{"formula": "S3Se3Sn2Ti", "sg": "R3", "case": "two-dimensional structure, 3 layers", "xc": "PBE+D3(BJ)", "cleavage energy [J/m²]": 0.39}
{"formula": "Cd2Cl6Hg", "sg": "C2/m", "case": "two-dimensional structure, 1 layer", "xc": "LDA", "cleavage energy [J/m²]": 0.15}
{"formula": "AuAlSe2", "sg": "Pmn21", "case": "sheet, 3 layers", "xc": "SevenNet-0+D3(BJ) (machine-learned potential)", "cleavage energy [J/m²]": 0.51}
{"formula": "MoSe4Ta", "sg": "C2/m", "case": "two-dimensional structure, 3 layers", "xc": "PBE+D3(BJ)", "cleavage energy [J/m²]": 0.63}